Computed values

With r2SCAN, we obtain for MgCu2SnSe2S2 [P222] (2 + 2 superlattice) a median optical transition energy of 3.225 eV.

Calculations on GeS2 [P42/nmc] with evGW0@r²SCAN yield a median optical transition energy of 7.839 eV.

With MS2, we obtain for 3R-ScCuO2 a median optical transition energy of 5.470 eV.

Calculations on TiGeO4 [Cmmm] (SL with (m, n) = (1, 1)) with HSEsol yield a median optical transition energy of 8.538 eV.

With rSCAN, we obtain for AgLaO3 [Ama2] a median optical transition energy of 3.930 eV.

Calculations on Ti2PbBaO6 [P4mm] (SL with (m, n) = (1, 1)) with DD-PBE0 yield a median optical transition energy of 7.615 eV.

Calculations on beta-CuRbC2 with TASK yield a median optical transition energy of 5.094 eV.

With LAK, we obtain for Cd2C3 [C2/m] a median optical transition energy of 4.611 eV.

With r2SCAN, we obtain for tetragonal perovskite TiBaO3 (remark: doubtful: two programs disagree under PBEsol) a median optical transition energy of 6.931 eV.

With r2SCAN, we obtain for ZrCeS4 [P4/mmm] (SL with (m, n) = (1, 1)) a median optical transition energy of 2.841 eV.

With MN12-SX, we obtain for NbTaY2O8 [I-4] (SL with (m, n) = (1, 1)) a median optical transition energy of 10.50 eV.

Calculations on CsLaCdS3 [Cmcm] with WC yield a median optical transition energy of 5.573 eV.

Calculations on Hg3Cd3S4Se2 [P1] (SL with (m, n) = (1, 1)) with HSE06 yield a median optical transition energy of 5.045 eV.

With CAM-B3LYP, we obtain for K6OSeS [P3m1] (SL with (m, n) = (1, 1)) a median optical transition energy of 10.15 eV.

Calculations on ZnCdC2N4 [R-3m] (1 + 1 superlattice) with BEEF-vdW yield a median optical transition energy of 6.592 eV.

With HSEsol, we obtain for Si [P43212] a median optical transition energy of 3.595 eV.